Computed values

With ωB97X-D3(BJ), we obtain for the gas-phase ligand-exchange reaction GeH4 + SiH2Cl2 → GeH3Cl + SiH3Cl a Ge-Cl distance (new bond in the first product) of 2.15 Å, a Ge-Cl Mayer bond order (new bond in the first product) of 1.01, a Hirshfeld charge on the Ge in the first product of 0.33 e, a Si-H distance (new bond in the second product) of 1.48 Å, a Si-H Mayer bond order (new bond in the second product) of 0.95 and a Hirshfeld charge on the Si in the second product of 0.34 e.

With B3LYP-D4/C-PCM, we obtain for the first intermediate in the aqueous cleavage of the Ge-Cl bond of Ge(OH)3-Cl by H3PO4 (3 further explicit waters, etchant at 1 mol/L, associative path; at this point: adduct) a Ge-Cl distance (bond to the leaving group) of 2.366 Å.

With ωB97X-D3(BJ), we obtain for gaseous GeCl(OMe)⁻ (doublet, anion of: chloro(methoxo)germanium) a Ge-Cl distance of 2.369 Å, a Ge-O distance of 1.856 Å and a Cl-Ge-O angle of 97 degrees.

With ωB97X-D3(BJ), we obtain for the product adduct in the gas-phase ligand-exchange reaction of GeCl4 with Zn(C2H5)2 to give GeCl3CH2CH3 and Zn(C2H5)Cl (singlet spin state) a Ge-Cl distance (bond that the reaction breaks) of 3.67 Å, a Ge-Cl Mayer bond order (bond that the reaction breaks) of 0.02, a Zn-C distance (bond that the reaction breaks) of 4.44 Å, a Zn-C Mayer bond order (bond that the reaction breaks) of 0.00, a Ge-C distance (bond that the reaction forms) of 1.92 Å and a Ge-C Mayer bond order (bond that the reaction forms) of 1.07.

With ωB97X-D3(BJ), we obtain for the transition state of the gas-phase ligand exchange GeCl4 + Al(N(CH3)2)3 → GeCl3N(CH3)2 + Al(N(CH3)2)2Cl (on the singlet surface) a Ge-Cl distance (breaking bond) of 2.14 Å, a Ge-Cl Mayer bond order (breaking bond) of 0.95, a Al-N distance (breaking bond) of 1.82 Å, a Al-N Mayer bond order (breaking bond) of 0.98, a Ge-N distance (forming bond) of 3.13 Å and a Ge-N Mayer bond order (forming bond) of 0.09.

With ωB97X-D3(BJ), we obtain for gaseous GeCl2(CO) (name: carbonyldichlorogermanium) a Ge-Cl distance (center to ligand) of 2.193 Å, a Ge-C distance of 2.727 Å, a C-Ge-Cl angle of 85 degrees and a Cl-Ge-Cl angle of 99 degrees.

Calculations on the first intermediate in the aqueous cleavage of the Ge-Cl bond of Ge(OH)3-Cl by OH⁻ (3 further explicit waters, etchant at 1 mol/L, associative path; at this point: adduct) with B3LYP-D4/C-PCM yield a Ge-Cl distance (bond to the leaving group) of 2.386 Å.

With PBE0-D3(BJ), we obtain for gaseous GeCl2(NCMe) (NCMe: acetonitrile) a Ge-Cl distance (centre to ligand) of 2.230 Å, a Ge-N distance (centre to ligand) of 2.286 Å, an intrinsic atomic orbital charge on the central Ge of 0.57 e and a Bader charge on the central Ge of 1.17 e.

Calculations on gaseous GeClBr3 (name: tribromochlorogermane) with ωB97X-D3(BJ) yield a Ge-Cl distance of 2.116 Å, a Ge-Br distance (center to ligand) of 2.260 Å, a Br-Ge-Br angle of 110 degrees and a Br-Ge-Cl angle of 109 degrees.

Calculations on the GeCl4 + SiH3N(CH3)2 → GeCl3N(CH3)2 + SiH3Cl TS (ligand exchange, gas phase) (on the singlet surface) with ωB97X-D3(BJ) yield a Ge-Cl distance (breaking bond) of 2.51 Å, a Ge-Cl Mayer bond order (breaking bond) of 0.47, a Si-N distance (breaking bond) of 1.99 Å, a Si-N Mayer bond order (breaking bond) of 0.65, a Ge-N distance (forming bond) of 1.94 Å and a Ge-N Mayer bond order (forming bond) of 0.73.

Calculations on gaseous GeClBr2⁺ (singlet, cation of: dibromochlorogermyl radical) with ωB97X-D3(BJ) yield a Ge-Cl distance of 2.047 Å, a Ge-Br distance (center to ligand) of 2.184 Å, a Br-Ge-Br angle of 122 degrees and a Br-Ge-Cl angle of 119 degrees.

With ωB97X-D3(BJ), we obtain for gaseous GeCl2(PMe3)⁺ (doublet, cation of: dichloro(trimethylphosphine)germanium) a Ge-Cl distance (center to ligand) of 2.123 Å, a Ge-P distance of 2.348 Å, a Cl-Ge-Cl angle of 111 degrees and a Cl-Ge-P angle of 102 degrees.

Calculations on the gas-phase formation of GeCl3NHNH2 and HCl from GeCl4 and N2H4 by protonolysis with ωB97X-D3(BJ) yield a Ge-Cl distance (reacting bond in the first reactant) of 2.11 Å, a Ge-Cl Mayer bond order (reacting bond in the first reactant) of 1.12, a Hirshfeld charge on the Ge in the first reactant of 0.42 e, a H-N distance (reacting bond in the second reactant) of 1.02 Å and a H-N Mayer bond order (reacting bond in the second reactant) of 0.99.

With ωB97X-D3(BJ), we obtain for gaseous GeCl(OH)3⁻ (doublet, anion of: chlorotrihydroxygermane) a Ge-Cl distance of 2.636 Å, a shortest Ge-O distance (center to ligand) of 1.805 Å, a longest Ge-O distance (center to ligand) of 1.838 Å, a smallest Cl-Ge-O angle of 87 degrees, a largest Cl-Ge-O angle of 170 degrees and a smallest O-Ge-O angle of 96 degrees.

Calculations on the intermediate in the aqueous cleavage of the Ge-Cl bond of Ge(OH)3-Cl by H2O2 (keeping its O-O bond) (3 further explicit waters, etchant at 1 mol/L, associative path; at this point: adduct) with B3LYP-D4/C-PCM yield a Ge-Cl distance (bond to the leaving group) of 2.397 Å.

Calculations on the bimolecular gas-phase insertion step SiH2 + GeCl4 → GeCl3SiH2Cl with ωB97X-D3(BJ) yield a Ge-Cl distance (reacting bond in the first reactant) of 2.11 Å, a Ge-Cl Mayer bond order (reacting bond in the first reactant) of 1.12 and a Hirshfeld charge on the Ge in the first reactant of 0.42 e.

Calculations on the first transition state in the aqueous cleavage of the Ge-Cl bond of Ge(OH)3-Cl by H2O2 (keeping its O-O bond) (3 further explicit waters, etchant at 1 mol/L, associative path; at this point: Ge-O forms and H transfer) with B3LYP-D4/C-PCM yield a Ge-Cl distance (bond to the leaving group) of 2.273 Å, a magnitude of the imaginary frequency of 356 cm-1, a Ge-O distance (forming bond) of 2.034 Å and an angle between the forming bond and the bond to the leaving group of 176 degrees.

With ωB97X-D3(BJ), we obtain for gaseous GeCl2Br2⁺ (doublet, cation of: dibromodichlorogermane) a Ge-Cl distance (center to ligand) of 2.061 Å, a Ge-Br distance (center to ligand) of 2.321 Å, a Br-Ge-Br angle of 78 degrees, a Br-Ge-Cl angle of 114 degrees and a Cl-Ge-Cl angle of 118 degrees.

Calculations on gaseous GeCl2(thf)⁺ (doublet, cation of: dichloro(tetrahydrofuran)germanium) with ωB97X-D3(BJ) yield a Ge-Cl distance (center to ligand) of 2.106 Å, a Ge-O distance of 1.909 Å, a Cl-Ge-Cl angle of 115 degrees, a smallest Cl-Ge-O angle of 101 degrees and a largest Cl-Ge-O angle of 102 degrees.

Calculations on gaseous GeCl3(SH) with PBE0-D3(BJ) yield a Ge-Cl distance (centre to ligand) of 2.121 Å, a Ge-S distance (centre to ligand) of 2.184 Å, an intrinsic atomic orbital charge on the central Ge of 0.95 e and a Bader charge on the central Ge of 1.85 e.

With PBE0-D3(BJ), we obtain for gaseous GeCl4(C2H4) a Ge-Cl distance (centre to ligand) of 2.112 Å, a shortest Ge-C distance (centre to ligand) of 3.985 Å, a longest Ge-C distance (centre to ligand) of 3.991 Å, an intrinsic atomic orbital charge on the central Ge of 1.03 e and a Bader charge on the central Ge of 1.99 e.

With ωB97X-D3(BJ), we obtain for gaseous GeClBr3⁺ (doublet, cation of: tribromochlorogermane) a Ge-Cl distance of 2.065 Å, a shortest Ge-Br distance (center to ligand) of 2.204 Å, a longest Ge-Br distance (center to ligand) of 2.328 Å, a smallest Br-Ge-Br angle of 77 degrees, a largest Br-Ge-Br angle of 115 degrees and a smallest Br-Ge-Cl angle of 113 degrees.

With ωB97X-D3(BJ), we obtain for the product adduct in the gas-phase ligand-exchange reaction of GeCl4 with AlI3 to give GeCl3I and AlClI2 (singlet spin state) a Ge-Cl distance (bond that the reaction breaks) of 3.65 Å, a Ge-Cl Mayer bond order (bond that the reaction breaks) of 0.04, a Al-I distance (bond that the reaction breaks) of 4.23 Å, a Al-I Mayer bond order (bond that the reaction breaks) of 0.00, a Ge-I distance (bond that the reaction forms) of 2.42 Å and a Ge-I Mayer bond order (bond that the reaction forms) of 1.20.

Calculations on gaseous GeCl(NH2)3⁻ (doublet, anion of: triaminochlorogermane) with ωB97X-D3(BJ) yield a Ge-Cl distance of 2.622 Å, a shortest Ge-N distance (center to ligand) of 1.880 Å, a longest Ge-N distance (center to ligand) of 1.928 Å, a smallest Cl-Ge-N angle of 89 degrees, a largest Cl-Ge-N angle of 172 degrees and a smallest N-Ge-N angle of 95 degrees.